* Ga4SeS3 (Cm), 2D sheet, 1L: MACE-MPA-0+D3(BJ) (machine-learned potential) cleaving energy 0.32 J/m2
* GeBiSbSe4 (R3m), 2D sheet, 1L: rev-vdW-DF2 cleaving energy 0.37 J/m2
* ReMoS4 (Pm), 2D sheet, layer count 4: PBE+D3(BJ) cleaving energy 0.59 J/m2
* alpha-platinum(IV) oxide (P6_3mc), 2D sheet, layer count 3: MACE-MPA-0+D3(BJ) (machine-learned potential) cleaving energy 0.77 J/m2
* Sb4Se3Te3 (Pm), 2D sheet, 1L: PBE+D3(BJ) cleaving energy 0.45 J/m2
* hafnium pentatelluride (Cmcm), 2D sheet, layer count 2: PBE+D3(BJ) (remark: doubtful) cleaving energy 0.37 J/m2
* SnCdS3 (R3m), 2D sheet, 1L: PBE+D3(BJ) cleaving energy 0.47 J/m2
* HfSeS (Cm), 2D sheet, layer count 2: r2SCAN+D3(BJ) cleaving energy 0.34 J/m2
* HfTiSe4 (C2/m), sheet, 2 layers: r2SCAN+D3(BJ) cleaving energy 0.39 J/m2
* GeSSe (P3m1), 2D sheet, layer count 3: PET-OMat-S+D3(BJ) (machine-learned potential) cleaving energy 0.37 J/m2
* gamma-GaSe (R3m), sheet, 4 layers: PBE+D3(BJ) cleaving energy 0.31 J/m2
* antimony tritelluride (R-3m), 2D sheet, 1L: PBE+D3(BJ) cleaving energy 0.47 J/m2
* gold monobromide (P4_2/ncm), 2D sheet, layer count 3: PBE+D3(BJ) cleaving energy 0.31 J/m2
* SnTiSe4 (P2_1/m), 2D sheet, 1L: DFT-LDA cleaving energy 0.26 J/m2
* CaH4CdO4 (P2/m), sheet, 2 layers: SevenNet-0+D3(BJ) (machine-learned potential) cleaving energy 0.42 J/m2
* beta-gallium(II) telluride, 2D sheet, 1L: DFT-LDA cleaving energy 0.15 J/m2